First-principles data

Crystal; Symmetry; Case; Functional; Remark; Result
Ti3Al; P63/mmc; +1% biaxial strain in the (11-20) plane; EAM (force field); -; "strain energy per atom 2.350 meV per atom; average in-plane stress (σ_xx + σ_yy)/2 (tensile > 0) 2.167 GPa"
4H-ZnS; -; -1% uniaxial deformation along [1-100]; Stillinger-Weber (force field); -; "strain energy per atom 0.404 meV per atom; uniaxial stress (tension positive) -0.678 GPa"
beta-Li₃PO₄; -; -1% uniaxial deformation along [100]; DFT (LDA); -; "strain energy per atom 0.298 meV per atom; uniaxial stress (tension positive) -1.060 GPa"
SrHg₂Ga₂ intermetallic; P4/nmm; -1% (110) biaxial strain; DFT (PBEsol); -; "strain energy per atom 1.796 meV per atom; average in-plane stress (σ_xx + σ_yy)/2 (tensile > 0) -1.039 GPa"
CoGaAl₂ intermetallic; Cmcm; -2% (010) biaxial strain; PET-OMat-S (machine-learned potential); -; "strain energy per atom 6.124 meV per atom; average in-plane stress (σ_xx + σ_yy)/2 (tensile > 0) -3.547 GPa"
InBi4Se7; P-3m1; -2% biaxial strain in the (0001) plane; rVV10; -; "strain energy per atom 4.466 meV per atom; average in-plane stress (σ_xx + σ_yy)/2 (tensile > 0) -1.244 GPa"
Mn₂O₃ (manganese oxide); R-3; -1% (0001) biaxial strain; SevenNet-l3i5 (machine-learned potential); doubtful; "strain energy per atom 1.122 meV per atom; average in-plane stress (σ_xx + σ_yy)/2 (tensile > 0) -2.524 GPa"
γ-Ge₂SiN₄; -; -0.75% (001) biaxial strain; DFT (PBEsol); -; "strain energy per atom 1.712 meV per atom; average in-plane stress (σ_xx + σ_yy)/2 (tensile > 0) -3.728 GPa"
φ-AgIn₂; I4/mcm; -1.5% uniaxial deformation along [001]; r²SCAN+SOC; doubtful: the k-mesh, or the interpolation on it, may be too coarse; "strain energy per atom 1.115 meV per atom; uniaxial stress (tension positive) -0.612 GPa"
TaPt₆Pb intermetallic; Amm2; +0.5% (100) biaxial strain; PET-MAD-S 1.6 (machine-learned potential); -; "strain energy per atom 0.580 meV per atom; average in-plane stress (σ_xx + σ_yy)/2 (tensile > 0) 1.126 GPa"
Ba₂PtO₂F₂; I4/mmm; -2.4% (110) biaxial strain; MACE-MPA-0 (machine-learned potential); -; "strain energy per atom 7.331 meV per atom; average in-plane stress (σ_xx + σ_yy)/2 (tensile > 0) -2.794 GPa"
B3 AlAs; -; -2% (001) biaxial strain; GFN1-xTB (tight binding); -; "strain energy per atom 4.532 meV per atom; average in-plane stress (σ_xx + σ_yy)/2 (tensile > 0) -1.727 GPa"